compound; case; functional; remark; result
parallel bilayer of GaSe in AbbA AbbA stacking; +2% equibiaxial strain, bottom-up stacking notation, uppercase anions; r2SCAN+rVV10; not checked against measurements; "relative energy with respect to AbbA BccB stacking 73.01 meV per unit cell; vertical distance between the nearest atomic planes of adjacent layers 3.977 angstrom"
bilayer of GaSe-type Ga2SSe (S-Ga-Ga-Se from the bottom) on GaSe in AbbA AbbA stacking; stacking notation starts at the bottom, capitals mark anions, common in-plane lattice imposed on the layers; HSE06-D3(BJ) on r2SCAN+rVV10 geometries; "not checked against measurements; sensitive to the layer spacing, which this method didn't relax"; relative energy with respect to AbbA BccB stacking 102.72 meV per unit cell
a bilayer of GaSe-type Ga2SSe (S-Ga-Ga-Se from the bottom) on GaS in AbbA CaaC stacking; sites lettered from the bottom, anions in capitals, strained to a common lattice; LDA; not checked against measurements; "relative energy with respect to AbbA BccB stacking 0.34 meV per unit cell; vertical distance between the nearest atomic planes of adjacent layers 2.996 angstrom; electrostatic potential jump from the vacuum below to the vacuum above 231.2 mV; rigid-layer shear mode frequency 16.6 1/cm; interlayer breathing mode frequency in the rigid-layer approximation 28.5 1/cm"
bilayer of GaSe-type GaInSe2 (Se-Ga-In-Se from the bottom) in AbbA CaaC stacking; stacking sequence read from the bottom up, capital letters denote anions; LDA; not checked against measurements; "relative energy with respect to AbbA BccB stacking 5.25 meV per unit cell; vertical distance between the nearest atomic planes of adjacent layers 2.994 angstrom; electrostatic potential jump from the vacuum below to the vacuum above -430.6 mV; rigid-layer shear mode frequency 13.4 1/cm; interlayer breathing mode frequency in the rigid-layer approximation 24.5 1/cm"
parallel bilayer of GaSe-type AlS with its upper layer shifted 1/6 of the cell's long diagonal from AbbA AbbA stacking; sites lettered from the bottom, anions in capitals, AbbA BccB is at 1/3; r2SCAN+rVV10; not checked against measurements; "relative energy with respect to AbbA BccB stacking 34.21 meV per unit cell; vertical distance between the nearest atomic planes of adjacent layers 3.578 angstrom; electrostatic potential jump from the vacuum below to the vacuum above 2.5 mV"
parallel bilayer of GaSe-type InTe in AbbA AbbA stacking; stacking sequence read from the bottom up, capital letters denote anions; r2SCAN+rVV10; not checked against measurements; "relative energy with respect to AbbA BccB stacking 97.21 meV per unit cell; vertical distance between the nearest atomic planes of adjacent layers 4.259 angstrom"
bilayer of GaSe-type In2SSe (S-In-In-Se from the bottom) midway between AbbA BccB and AbbA CaaC stacking; stacking sequence read from the bottom up, capital letters denote anions; LDA; not checked against measurements; "relative energy with respect to AbbA BccB stacking 21.87 meV per unit cell; vertical distance between the nearest atomic planes of adjacent layers 2.999 angstrom; electrostatic potential jump from the vacuum below to the vacuum above 355.9 mV"